Calculated properties

## rock-salt HfN [Fm-3m], neutral H interstitial, 32-atom cell
LAK results
N(E) within ~0.4 eV of E_F: 0.270 states/eV per atom

## cubic Ti-Nb-Ru compound TiNbRu2 [Fm-3m, #225]
WC results
remark: doubtful
N(E) within ~0.4 eV of E_F: 0.844 states/eV per atom

## orthorhombic ordered Zr0.25Ti0.75Si [Cmc21, #36], Va_{Zr}⁰, 32-atom host supercell
r2SCAN+D3(BJ) results
N(E) within ~0.4 eV of E_F: 0.449 states/eV per atom

## rhombohedral ordered Hf0.8Ti0.2C [R-3m, #166], B_{C} (site 3 of 3), 20% B doping
SCAN results
N(E) within ~0.4 eV of E_F: 0.174 states/eV per atom

## monoclinic ordered W0.875Mo0.125 [C2/m, #12], Ta_{W} (site 3 of 4), 1 of 21 replaced
PBEsol results
N(E) within ~0.4 eV of E_F: 0.478 states/eV per atom

## rhombohedral ordered Zr0.5Ti0.5C [R-3m, #166]
PBE results
N(E) within ~0.4 eV of E_F: 0.164 states/eV per atom

## trigonal Ga2AlN2As [P3m1, #156], O_{N} (next to 1 Al and 3 Ga), 25% O doping
r2SCAN results
N(E) within ~0.4 eV of E_F: 0.138 states/eV per atom

## inverse spinel Fe3O4, Zn_{Fe} (4-fold site), 1 of 12 replaced
PBEsol results
N(E) within ~0.4 eV of E_F: 0.532 states/eV per atom
spin polarisation near the Fermi level: -47.56 %
total magnetic moment per cell: 21.87 Bohr magnetons
maximum atom-resolved spin moment: 3.650 Bohr magnetons

## cubic Li-Cd-Pb compound Li2CdPb [Fm-3m, #225]
PBEsol results
remark: doubtful
N(E) within ~0.4 eV of E_F: 0.270 states/eV per atom

## orthorhombic Rb2Ag8Te3Se3 [Pmm2, #25]
r2SCAN results
N(E) within ~0.4 eV of E_F: 0.352 states/eV per atom

## rhombohedral ordered Si2.5Ge1.5C [R3m, #160]
PBEsol results
N(E) within ~0.4 eV of E_F: 0.151 states/eV per atom

## monoclinic Nb2Sn2S5ClSe2 [Cm, #8], pair in the far arrangement
PBE results
N(E) within ~0.4 eV of E_F: 0.416 states/eV per atom